{"compound": "OsBiSe", "space_group": "#14", "system": "(010) slab, film thickness 12.8 Å", "method": "HSE", "ionization potential [eV]": 4.74}